Calculated properties

compound & space group & case & method & remark & result \\
\hline
Hf3InN & #221 & - & PBEsol & - & bulk modulus 158 GPa \\
NaLi2AuI4 & I-42m & - & HSE06 & - & computed smallest direct gap 3.481 eV \\
Hf2Ti2CN & #6 & - & OFR2 & doubtful: it includes the strain energy of another functional's geometry & energy of formation -1.07 eV per atom \\
CsGeAs & #156 & - & SCAN+rVV10 & - & energy of formation -0.33 eV per atom \\
TiRuAl2 & #225 & - & r2SCAN+D3(BJ)-ATM & - & density of states within about 0.2 eV of the Fermi level 0.985 states/eV per atom; mean Fermi velocity 2.609 10⁵ m/s; spin polarisation near the Fermi level 76.66 %; largest spin moment on one atom 0.552 μB \\
IrSnTe4 & #12 & +4.5% uniaxial strain along [001] & r2SCAN & without LO-TO splitting & top optical phonon 164 cm⁻¹ \\
La2NiAg & #123 & - & SevenNet-0 (machine-learned potential) & - & energy of formation -0.28 eV per atom \\
Cd4ZnS4Se & R3m & - & PBEsol & - & elastic Debye temperature 227.9 K \\
HfPtGe2 & #129 & - & WC & - & density of states within about 0.2 eV of the Fermi level 0.492 states/eV per atom \\
BaSrAgGe & #160 & - & r2SCAN & - & density 4.283 g/cm³; mean distance to the nearest neighbour 3.005 Å; lattice constant a 4.624 Å; lattice constant c 25.46 Å; mean distance from the Ag site to its 3 nearest neighbours 2.671 Å \\
Ag2SnGeBr6 & #146 & -4.5% uniaxial strain along [0001] & PET-MAD-S 1.6+D3(BJ) (machine-learned potential) & - & lowest optical phonon at the zone centre (negative if imaginary) 24.51 cm⁻¹ \\
BaCdB2O5 & #5 & - & sX-LDA & - & computed band gap 4.26 eV \\
Sr2Mg2SiGe & #99 & -0.75% uniaxial strain along [110] & PET-OMAD-S (machine-learned potential) & - & volume 25.2 Å³ per atom \\
RbBeBr2Cl & #36 & - & evGW@r2SCAN & - & computed band gap 7.92 eV \\
GeSi2 & #156 & - & GFN1-xTB (tight binding) & - & volume 22.7 Å³ per atom \\
HfTaMo4 & Cmmm & - & r2SCAN+SOC & - & energy of formation -0.15 eV per atom \\